| crystal | system | method | remark | shortest O–Hf distance between the molecule and the surface (O in the molecule, Hf in the surface) [Å] | shortest H–O distance between the molecule and the surface (H in the molecule, O in the surface) [Å] | net charge of the adsorbed molecule by Bader charge analysis [e] |
|---|---|---|---|---|---|---|
| amorphous HfO2 with 6.7 OH per nm² | H2O adsorbed on a full inhibitor layer of butanethiol (bound by BuSH + OH* → C4H9S* + H2O; 3.3 per nm²), 1.19 nm² cell | r²SCAN+rVV10 | one patch of a glass that a learned potential made | 2.41 | 2.26 | 0.02 |